{"compound": "Ca2PdAl3", "space_group": "R-3m", "system": "neutral Ca vacancy, 24-atom cell, from the pure elements", "method": "r²SCAN", "energy of formation [eV]": 2.03}
{"compound": "La2Pd3Ge5", "space_group": "C2/c", "system": "neutral Ge vacancy (site 1 of 3), 40-atom cell, from the pure elements", "method": "HSE", "remark": "doubtful: it includes the strain energy of another functional's geometry", "energy of formation [eV]": 1.07}
{"compound": "MgRh4Zn2In", "space_group": "P4/mmm", "system": "neutral In-on-Zn antisite (site 2 of 2), 32-atom cell, from the pure elements", "method": "r²SCAN", "energy of formation [eV]": -0.34}
{"compound": "Ta2PdAl3", "space_group": "P63/mmc", "system": "neutral Al-on-Pd antisite defect (AlPd), 36-atom cell, from the pure elements", "method": "MACE-MPA-0 (machine-learned potential)", "energy of formation [eV]": 1.29}